Calculated properties

[r2SCAN] alpha-quartz silicon(IV) oxide, sodium–boron defect pair (Na_{i}–B_{Si}), charge 0, atom: O with 1 B at 1.51 Å, 1 Si at 1.60 Å and 1 Na at 2.20 Å, 1.5 Å from the defect: ground-state Bader charge of O = -1.62 e, O Bader charge variation ΔQ with respect to the perfect lattice = 0.01 e
[r2SCAN on r2SCAN+rVV10 geometries] amorphous Al2O3 surface with OH at an areal density of 7.2 nm⁻², surface O atom (bonded to H and 2 Al; donating an H bond to O; 3.0 Å below the adsorbate-free surface's top heavy atom) beside reacted F2 (split into 2 × F (on Al)), coverage = 0.90/nm2 (remark: one small patch, and a learned potential made the glass; the surface is metastable, as it has a lower form; other products may be lower): Bader charge on O in the ground state = -1.54 e, atoms-in-molecules (AIM) charge on O with the core vacancy present and its charge counted = -0.93 e
[r2SCAN on r2SCAN+rVV10 geometries] hydroxylated monoclinic HfO2(-111), with 2.3 terminal OH and 2.3 bridging OH per nm², surface O atom (bonded to 3 Hf, and to Mo of the adsorbate; 1.0 Å below the adsorbate-free surface's top heavy atom) beside the adsorbed product of the step O-H* + MoCl5 → O-MoCl4* + HCl, coverage 0.76 per nm² (remark: the product may have lower forms): Bader charge on O in the ground state = -1.31 e, atoms-in-molecules (AIM) charge on O with the core vacancy present and its charge counted = -0.83 e
[r2SCAN] monoclinic ZrO2 (space group P21/c), N on O's site next to interstitial H, charge +2, on the O site with 3 Zr at 2.05 to 2.16 Å: O Bader charge (one atom, 1.7 Å from the defect center) = -0.91 e, O Bader charge (one atom, 2.4 Å from the defect center) = -1.30 e, average Bader charge of 2 Zr atoms 2.4 Å from the defect center = 2.62 e, average Bader charge of 2 O atoms 2.7 Å from the defect center = -1.36 e, Zr Bader charge (one atom, 2.8 Å from the defect center) = 2.66 e, average Bader charge of 2 O atoms 2.8 Å from the defect center = -1.37 e
[r2SCAN] HfZrO4 (space group Pc), Al on Zr's site next to a vacancy of O, polar orthorhombic phase, Hf and Zr in alternate (001) planes, charge -1, on the O site with 2 Hf at 2.12 to 2.24 Å and 2 Zr at 2.15 to 2.26 Å (remark: the vacancy's electrons may be shared out unevenly): O Bader charge (one atom, 1.7 Å from the defect center) = -1.44 e, O Bader charge (one atom, 1.8 Å from the defect center) = -1.44 e, O Bader charge (one atom, 2.0 Å from the defect center) = -1.44 e, Hf Bader charge (one atom, 2.7 Å from the defect center) = 2.41 e, Zr Bader charge (one atom, 2.7 Å from the defect center) = 2.09 e, O Bader charge (one atom, 2.8 Å from the defect center) = -1.38 e
[r2SCAN on r2SCAN+rVV10 geometries] bare amorphous InGaZnO4, surface O atom (bonded to Ga, and to C of the adsorbate; 0.4 Å above the adsorbate-free surface's top heavy atom) beside intact adsorbed CO2, coverage 0.86 per nm² (remark: one small patch, and a learned potential made the glass; a bond of the surface opens): Bader charge on O in the ground state = -1.22 e, atoms-in-molecules (AIM) charge on O with the core vacancy present and its charge counted = -0.69 e
[r2SCAN on r2SCAN+rVV10 geometries] bare Ir(111), O atom (bonded to C, and to Ir of the surface; accepting an H bond from O) of intact adsorbed acetylacetone (enol), coverage 0.98 per nm²: Bader charge on O in the ground state = -1.05 e, atoms-in-molecules (AIM) charge on O with the core vacancy present and its charge counted = -0.70 e, Bader electron gain ΔN of the adsorbate in response to core ionization (overestimates the transferred charge) = 0.73
[r2SCAN] Ti2AlC (space group P63/mmc, #194), O_{i} migration, O adjacent to 1 Al and 2 Ti at the highest saddle for diffusion parallel to the (001) plane: O Bader charge = -1.58 e, Bader atomic volume of oxygen = 12.0 Å³